Computed values

Task: estimate the B2GP-PLYP-D3(BJ)//ωB97X-D3(BJ) result for the gas-phase dissociative electron attachment e⁻ + Ru(acac)3 → Ru(acac)2⁻ + acac (acac: acetylacetonato) (remark: not checked against measurements).
Answer: thermochemical threshold energy at 0 K 2.01 eV

Q: What does ωB97M-V//ωB97X-D3(BJ) give for the gas-phase reaction Hf(CH3)2Cp2 + Si(OH)(CH3)(OSiH3)2 → Hf(OSi(CH3)(OSiH3)2)(CH3)Cp2 + CH4 (second reactant: a molecular model of a silanol beside a methyl; surface modeled: a low-k organosilicate)?
A: The Eckart tunneling factor at the highest transition state (100 °C) is 1.1, the Eckart tunneling factor at the highest transition state (200 °C) is 1, the Eckart tunneling factor at the highest transition state (300 °C) is 1 and the Eckart tunneling factor at the highest transition state (400 °C) is 1.

Q: What does DD-RSH-CAM give for La on Al's site in α-AlF3 in R-3c (remark: a further charge may be stable; the carriers may be the host's own; a charge may not be stable)?
A: The highest stable charge is 2 e.

Task: estimate the rev-vdW-DF2 result for the band of the Ge-H stretch of GeH2 bonded to two Si (the lower in wavenumber of 2 such; one mode per cell) at the reacting site before the step Cl* + H* → HCl(g) (with both atoms from the first of two neighbouring top atoms that aren't dimerised (SiH-Cl and GeH-H); each site atom also has an outer H) on otherwise H-terminated Si(001)-2×1 (lateral cell size 2.4 nm²) (remark: not checked against measurements).
Answer: infrared intensity (per cell, field normal to the surface) 4.9 km/mol

Q: What does ωB97M-V//ωB97X-D3(BJ) give for the gas-phase dissociation HfCl4(PMe3)⁺ → HfCl3(PMe3) + Cl⁺ (remark: not checked against measurements)?
A: The dissociation energy at 0 K is 9.60 eV.

Q: What does DFT (r2SCAN) give for an O atom (bonded to 2 In and 2 Zn; 2.41 Å from the defect) at interstitial H (charge -1; as H on metal; nearest metals Zn at 1.6 Å, Zn at 1.9 Å, Zn at 2.1 Å, Zn at 2.3 Å and Zn at 3.0 Å) in amorphous In-Ga-Zn-O (In:Ga:Zn = 2:1:3) (remark: not checked against measurements; a learned potential made the glass; usually not the lowest form at this charge; without the cell's charged background, about 0.2 eV higher per unit of positive charge; with the core hole its sign may differ)?
A: The initial-state O 1s binding-energy shift (relative to its element's mean in the defect-free film) is -0.65 eV and the initial-state O 1s binding-energy shift (relative to the same atom without the defect) is -0.41 eV.

Q: What does HSE06 ΔSCF on r2SCAN+rVV10 geometries give for a surface Al atom (bonded to F and 4 O, and to F of the adsorbate; 3.4 Å below the adsorbate-free surface's top heavy atom) beside reacted SiF4 (split into F3Si (on Al, F and O) and F (on Al)) on amorphous Al2O3 with 7.2 F atoms/nm² (at a coverage of 0.90/nm²) (remark: its lab check passed, but had no case like this; one small patch, and a learned potential made the glass; the surface is metastable, as it has a lower form; its calibration, in a metal, may not carry over; other products may be lower)?
A: The core-level Al 2p3/2 binding energy (from the vacuum level of the adsorbate-free surface, calibrated to one measured line) is 81.65 eV.

Task: estimate the DFT (r2SCAN) result for a Zn atom (bonded to 4 O; 2.46 Å from the defect) at interstitial H (charge +1; as a hydroxyl; nearest metals Zn at 2.4 Å, Zn at 2.5 Å, Zn at 2.7 Å, Ga at 2.9 Å and In at 2.9 Å) in amorphous In-Ga-Zn-O (In:Ga:Zn = 1:3:6) (remark: not checked against measurements; a learned potential made the glass; without the cell's charged background, about 0.2 eV higher per unit of positive charge; with the core hole its sign may differ).
Answer: initial-state Zn 1s binding-energy shift (relative to its element's mean in the defect-free film) 0.05 eV and initial-state Zn 1s binding-energy shift (relative to the same atom without the defect) 0.42 eV